According to LAK on r2SCAN geometries, an O atom (bonded to 1 In, 1 Ga and 2 Zn; 3.09 Å from the defect) at an O vacancy holding two H (charge 0; as two H on metals; the missing O was bonded to 1 In, 1 Ga and 2 Zn; nearest metals Ga at 1.9 Å, Zn at 2.2 Å, In at 2.4 Å, Zn at 2.5 Å and Ga at 3.5 Å) in amorphous InGaZnO4 (cooled at 3 K/ps) (remark: such values missed their lab check; a learned potential made the glass) has a quadrupole coupling C_Q of ¹⁷O of 2.34 MHz.